compound	space group	system	theory	remark	distance between the Co-Al neighbours that the load stretches most (at 12.5% tensile strain) [Å]	distance between the Co-Al neighbours that the load stretches most (at 15% tensile strain) [Å]	distance between the Co-Al neighbours that the load stretches most (at 17.5% tensile strain) [Å]	distance between the Co-Al neighbours that the load stretches most (at 20% tensile strain) [Å]	distance between the Co-Al neighbours that the load stretches most (at 22.5% tensile strain) [Å]	distance between the Co-Al neighbours that the load stretches most (at 25% tensile strain) [Å]
cubic cobalt aluminide	Pm-3m	tensile axis [111], superimposed isotropic tension held at 2 GPa, remaining stresses relaxed, with the hydrostatically expanded crystal as the stress and strain reference	r2SCAN	run without spin, though a magnetic state lies lower at the highest stress	2.757	2.818	2.879	2.940	3.002	3.063